Within r²SCAN, Fe₃PdAs₄ (space group No. 6) is found to have a Drude plasma frequency of 2.26 eV, an rms electron group velocity at E_F of 3.16 ×10⁵ m/s, a figure of merit ρ_0λ of 33.9 ×10⁻¹⁶ Ω m², a lowest plasma frequency ω_p of 1.94 eV, a highest plasma frequency ω_p in any direction of 2.54 eV and a ρλ product along the best axis of 29.1 ×10⁻¹⁶ Ω m². Within r²SCAN, YbNiAl (space group No. 189) is found to have a Drude plasma frequency of 3.08 eV, an rms electron group velocity at E_F of 2.32 ×10⁵ m/s, a figure of merit ρ_0λ of 14.7 ×10⁻¹⁶ Ω m², a lowest plasma frequency ω_p of 2.59 eV, a highest plasma frequency ω_p in any direction of 3.86 eV and a ρλ product along the best axis of 9.20 ×10⁻¹⁶ Ω m². CuAuSn3 (space group P-1) was studied in r²SCAN, where its Drude plasma frequency equals 6.73 eV, its rms electron group velocity at E_F equals 9.54 ×10⁵ m/s, its figure of merit ρ_0λ equals 10.9 ×10⁻¹⁶ Ω m², its lowest plasma frequency ω_p equals 5.95 eV, its highest plasma frequency ω_p in any direction equals 7.19 eV and its ρλ product along the best axis equals 9.80 ×10⁻¹⁶ Ω m². W3CrB3 (space group Cmcm) was studied in r²SCAN, where its Drude plasma frequency equals 4.35 eV, its rms electron group velocity at E_F equals 4.50 ×10⁵ m/s, its figure of merit ρ_0λ equals 12.6 ×10⁻¹⁶ Ω m², its lowest plasma frequency ω_p equals 4.30 eV, its highest plasma frequency ω_p in any direction equals 4.44 eV and its ρλ product along the best axis equals 12.1 ×10⁻¹⁶ Ω m². Pd₇Zn (space group No. 225) was studied in r²SCAN, where its Drude plasma frequency equals 5.97 eV, its rms electron group velocity at E_F equals 3.92 ×10⁵ m/s, its figure of merit ρ_0λ equals 6.58 ×10⁻¹⁶ Ω m² and its current spin polarization equals -8 %. Within r²SCAN, V₄W₂Zn₃C₃ (space group No. 15) is found to have a Drude plasma frequency of 2.97 eV, an rms electron group velocity at E_F of 3.19 ×10⁵ m/s, a figure of merit ρ_0λ of 19.1 ×10⁻¹⁶ Ω m², a lowest plasma frequency ω_p of 2.34 eV, a highest plasma frequency ω_p in any direction of 3.27 eV and a ρλ product along the best axis of 16.1 ×10⁻¹⁶ Ω m². Within r²SCAN, CaLa₂MgRu (space group No. 123) is found to have a Drude plasma frequency of 2.82 eV, an rms electron group velocity at E_F of 3.63 ×10⁵ m/s, a figure of merit ρ_0λ of 24.8 ×10⁻¹⁶ Ω m², a lowest plasma frequency ω_p of 2.56 eV, a highest plasma frequency ω_p in any direction of 2.94 eV and a ρλ product along the best axis of 23.3 ×10⁻¹⁶ Ω m². Within r²SCAN, YRhAs (space group P-62m) is found to have a Drude plasma frequency of 2.83 eV, an rms electron group velocity at E_F of 3.01 ×10⁵ m/s, a figure of merit ρ_0λ of 20.0 ×10⁻¹⁶ Ω m², a lowest plasma frequency ω_p of 2.26 eV, a highest plasma frequency ω_p in any direction of 3.71 eV and a ρλ product along the best axis of 13.3 ×10⁻¹⁶ Ω m². Within r²SCAN, Sc₃Zr₂Al (space group No. 65) is found to have a Drude plasma frequency of 2.56 eV, an rms electron group velocity at E_F of 2.70 ×10⁵ m/s, a figure of merit ρ_0λ of 21.8 ×10⁻¹⁶ Ω m², a lowest plasma frequency ω_p of 2.32 eV, a highest plasma frequency ω_p in any direction of 2.67 eV and a ρλ product along the best axis of 20.3 ×10⁻¹⁶ Ω m². B2 YIr (space group No. 221) was studied in r²SCAN, where its Drude plasma frequency equals 3.70 eV, its rms electron group velocity at E_F equals 6.53 ×10⁵ m/s and its figure of merit ρ_0λ equals 27.8 ×10⁻¹⁶ Ω m². Within r²SCAN, Ru₂Sn₃ (space group No. 54) is found to have a Drude plasma frequency of 0.52 eV, an rms electron group velocity at E_F of 2.37 ×10⁵ m/s, a figure of merit ρ_0λ of 634 ×10⁻¹⁶ Ω m², a lowest plasma frequency ω_p of 0.43 eV, a highest plasma frequency ω_p in any direction of 0.65 eV and a ρλ product along the best axis of 562 ×10⁻¹⁶ Ω m². Within r²SCAN, SrCu₄Al₆ (space group No. 187) is found to have a Drude plasma frequency of 4.61 eV, an rms electron group velocity at E_F of 7.47 ×10⁵ m/s, a figure of merit ρ_0λ of 19.3 ×10⁻¹⁶ Ω m², a lowest plasma frequency ω_p of 3.92 eV, a highest plasma frequency ω_p in any direction of 5.74 eV and a ρλ product along the best axis of 12.6 ×10⁻¹⁶ Ω m². Within r²SCAN, Hf2VFe5B2 (space group P4/mbm) is found to have a Drude plasma frequency of 2.21 eV, an rms electron group velocity at E_F of 2.44 ×10⁵ m/s, a figure of merit ρ_0λ of 26.4 ×10⁻¹⁶ Ω m², a lowest plasma frequency ω_p of 2.14 eV, a highest plasma frequency ω_p in any direction of 2.34 eV and a ρλ product along the best axis of 21.2 ×10⁻¹⁶ Ω m². MnNiPtZn (space group I-4m2) was studied in r²SCAN, where its Drude plasma frequency equals 3.37 eV, its rms electron group velocity at E_F equals 5.54 ×10⁵ m/s, its figure of merit ρ_0λ equals 25.3 ×10⁻¹⁶ Ω m², its lowest plasma frequency ω_p equals 3.18 eV, its highest plasma frequency ω_p in any direction equals 3.72 eV and its ρλ product along the best axis equals 21.1 ×10⁻¹⁶ Ω m². ZnP₃ (space group No. 59) was studied in r²SCAN, where its Drude plasma frequency equals 4.46 eV, its rms electron group velocity at E_F equals 13.8 ×10⁵ m/s, its figure of merit ρ_0λ equals 34.1 ×10⁻¹⁶ Ω m², its lowest plasma frequency ω_p equals 0.38 eV, its highest plasma frequency ω_p in any direction equals 7.70 eV and its ρλ product along the best axis equals 11.4 ×10⁻¹⁶ Ω m². ZrMnAs (space group No. 139) was studied in r²SCAN, where its Drude plasma frequency equals 2.49 eV, its rms electron group velocity at E_F equals 3.14 ×10⁵ m/s, its figure of merit ρ_0λ equals 26.6 ×10⁻¹⁶ Ω m², its lowest plasma frequency ω_p equals 2.44 eV, its highest plasma frequency ω_p in any direction equals 2.58 eV and its ρλ product along the best axis equals 24.0 ×10⁻¹⁶ Ω m². Within r²SCAN, ScRhPdZn (space group F-43m) is found to have a Drude plasma frequency of 3.90 eV, an rms electron group velocity at E_F of 4.22 ×10⁵ m/s and a figure of merit ρ_0λ of 15.9 ×10⁻¹⁶ Ω m². TaNb4Cu4Si4 (space group I4/m) was studied in r²SCAN, where its Drude plasma frequency equals 2.50 eV, its rms electron group velocity at E_F equals 3.57 ×10⁵ m/s, its figure of merit ρ_0λ equals 29.1 ×10⁻¹⁶ Ω m², its lowest plasma frequency ω_p equals 2.37 eV, its highest plasma frequency ω_p in any direction equals 2.74 eV and its ρλ product along the best axis equals 24.8 ×10⁻¹⁶ Ω m². Within r²SCAN, Mg2In6Ga (space group C2/m) is found to have a Drude plasma frequency of 7.29 eV, an rms electron group velocity at E_F of 11.3 ×10⁵ m/s, a figure of merit ρ_0λ of 11.1 ×10⁻¹⁶ Ω m², a lowest plasma frequency ω_p of 6.92 eV, a highest plasma frequency ω_p in any direction of 7.59 eV and a ρλ product along the best axis of 10.7 ×10⁻¹⁶ Ω m². Within r²SCAN, Sc₂PdCuAl₄ (space group No. 38) is found to have a Drude plasma frequency of 3.21 eV, an rms electron group velocity at E_F of 4.68 ×10⁵ m/s, a figure of merit ρ_0λ of 24.8 ×10⁻¹⁶ Ω m², a lowest plasma frequency ω_p of 2.12 eV, a highest plasma frequency ω_p in any direction of 3.79 eV and a ρλ product along the best axis of 17.7 ×10⁻¹⁶ Ω m². Within r²SCAN, MgHf2Nb (space group P4/mmm) is found to have a Drude plasma frequency of 4.41 eV, an rms electron group velocity at E_F of 3.80 ×10⁵ m/s, a figure of merit ρ_0λ of 10.3 ×10⁻¹⁶ Ω m², a lowest plasma frequency ω_p of 3.80 eV, a highest plasma frequency ω_p in any direction of 4.69 eV and a ρλ product along the best axis of 9.06 ×10⁻¹⁶ Ω m². Within r²SCAN, ThRh2Ge2 (space group I4/mmm) is found to have a Drude plasma frequency of 3.75 eV, an rms electron group velocity at E_F of 3.83 ×10⁵ m/s, a figure of merit ρ_0λ of 14.8 ×10⁻¹⁶ Ω m², a lowest plasma frequency ω_p of 3.25 eV, a highest plasma frequency ω_p in any direction of 4.59 eV and a ρλ product along the best axis of 11.1 ×10⁻¹⁶ Ω m². Mn₁₇Si₂C₄ (space group No. 11) was studied in r²SCAN, where its Drude plasma frequency equals 0.80 eV, its rms electron group velocity at E_F equals 0.73 ×10⁵ m/s, its figure of merit ρ_0λ equals 63.7 ×10⁻¹⁶ Ω m², its lowest plasma frequency ω_p equals 0.66 eV, its highest plasma frequency ω_p in any direction equals 0.95 eV and its ρλ product along the best axis equals 50.1 ×10⁻¹⁶ Ω m². Ba₆Mg₅In (space group No. 71) was studied in r²SCAN, where its Drude plasma frequency equals 2.80 eV, its rms electron group velocity at E_F equals 3.99 ×10⁵ m/s, its figure of merit ρ_0λ equals 26.7 ×10⁻¹⁶ Ω m², its lowest plasma frequency ω_p equals 2.49 eV, its highest plasma frequency ω_p in any direction equals 2.97 eV and its ρλ product along the best axis equals 24.7 ×10⁻¹⁶ Ω m². LaPd6Au5 (space group Immm) was studied in r²SCAN, where its Drude plasma frequency equals 3.85 eV, its rms electron group velocity at E_F equals 6.43 ×10⁵ m/s, its figure of merit ρ_0λ equals 22.5 ×10⁻¹⁶ Ω m², its lowest plasma frequency ω_p equals 3.44 eV, its highest plasma frequency ω_p in any direction equals 4.34 eV and its ρλ product along the best axis equals 18.1 ×10⁻¹⁶ Ω m². CaRuBN (space group No. 129) was studied in r²SCAN, where its Drude plasma frequency equals 5.16 eV, its rms electron group velocity at E_F equals 5.81 ×10⁵ m/s, its figure of merit ρ_0λ equals 11.5 ×10⁻¹⁶ Ω m², its lowest plasma frequency ω_p equals 1.03 eV, its highest plasma frequency ω_p in any direction equals 6.28 eV and its ρλ product along the best axis equals 7.82 ×10⁻¹⁶ Ω m². Within r²SCAN, La2Pd4GaGe3 (space group P-4m2) is found to have a Drude plasma frequency of 4.24 eV, an rms electron group velocity at E_F of 4.80 ×10⁵ m/s, a figure of merit ρ_0λ of 14.3 ×10⁻¹⁶ Ω m², a lowest plasma frequency ω_p of 2.98 eV, a highest plasma frequency ω_p in any direction of 4.74 eV and a ρλ product along the best axis of 11.4 ×10⁻¹⁶ Ω m². VPd4Pt3 (space group Immm) was studied in r²SCAN, where its Drude plasma frequency equals 3.84 eV, its rms electron group velocity at E_F equals 2.92 ×10⁵ m/s, its figure of merit ρ_0λ equals 11.1 ×10⁻¹⁶ Ω m², its lowest plasma frequency ω_p equals 2.89 eV, its highest plasma frequency ω_p in any direction equals 4.30 eV and its ρλ product along the best axis equals 9.14 ×10⁻¹⁶ Ω m². Within r²SCAN, Sc₂FeCo₅B₂ (space group No. 127) is found to have a Drude plasma frequency of 2.60 eV, an rms electron group velocity at E_F of 3.93 ×10⁵ m/s, a figure of merit ρ_0λ of 31.2 ×10⁻¹⁶ Ω m², a lowest plasma frequency ω_p of 1.99 eV, a highest plasma frequency ω_p in any direction of 3.51 eV and a ρλ product along the best axis of 19.3 ×10⁻¹⁶ Ω m². Within r²SCAN, La₄RuIr (space group No. 15) is found to have a Drude plasma frequency of 2.98 eV, an rms electron group velocity at E_F of 3.60 ×10⁵ m/s, a figure of merit ρ_0λ of 21.1 ×10⁻¹⁶ Ω m², a lowest plasma frequency ω_p of 1.89 eV, a highest plasma frequency ω_p in any direction of 3.63 eV and a ρλ product along the best axis of 14.9 ×10⁻¹⁶ Ω m². Within r²SCAN, Ca₅Rh₂Au₂ (space group No. 64) is found to have a Drude plasma frequency of 2.17 eV, an rms electron group velocity at E_F of 3.12 ×10⁵ m/s, a figure of merit ρ_0λ of 35.8 ×10⁻¹⁶ Ω m², a lowest plasma frequency ω_p of 2.04 eV, a highest plasma frequency ω_p in any direction of 2.37 eV and a ρλ product along the best axis of 34.9 ×10⁻¹⁶ Ω m². Within r²SCAN, Nb₂VSn (space group No. 131) is found to have a Drude plasma frequency of 2.36 eV, an rms electron group velocity at E_F of 1.67 ×10⁵ m/s, a figure of merit ρ_0λ of 16.4 ×10⁻¹⁶ Ω m², a lowest plasma frequency ω_p of 2.25 eV, a highest plasma frequency ω_p in any direction of 2.57 eV and a ρλ product along the best axis of 13.9 ×10⁻¹⁶ Ω m².